Calculated properties

DFT (PBE) predicts that the (100) face of tetragonal Li4AgCl5 [I4/mmm] (film 3.7 angstroms in thickness) has an electron affinity of 3.07 eV.
DFT (PBE) predicts that the (010) face of monoclinic In4NPAs2 [Cm] (film 10.3 angstroms in thickness) has an electron affinity of 4.51 eV.
DFT (PBE) predicts that the (11-20) face of trigonal In3NPAs [P3m1] (film 8.0 angstroms in thickness) has an electron affinity of 4.24 eV.
PBEsol+D3(BJ) gives the (100) face of tetragonal Si5C [I-4m2] (3.6 Å film with H-terminated surfaces) an electron affinity of 3.47 eV.